At the r2SCAN meta-GGA level, trigonal C6Nb3Ti2W in P-3m1 shows a density of 8.125 g/cm³, a mean distance to the nearest neighbour of 2.193 Å, a lattice constant a of 3.122 Å, a lattice constant c of 15.27 Å and a mean distance from the Nb site to its 6 nearest neighbours of 2.226 Å.